With r²SCAN+rVV10, we obtain for a free-standing (101) film of 8 cation layers cut from polar orthorhombic (Pca21) ZrO2 (polar axis c, 1×2 cell, with 3 × (OH⁻ added on the positive face and H⁺ added on the negative face) per 74 Å² cell) (remark: not checked against measurements; includes the effect of the field from its faces' net charge) a slab energy in excess of the bulk crystal and free H<sub>2</sub>O at 0 K, divided by the total area of both surfaces of 1.243 J/m^2, a total energy referenced to the bulk monoclinic (P21/c) crystal and isolated H<sub>2</sub>O molecules at T = 0 K of 394.4 meV per cation and a H<sub>2</sub>O adsorption energy per pair of charges placed on the faces, relative to the clean slab (negative if exothermic) of -2.778 eV.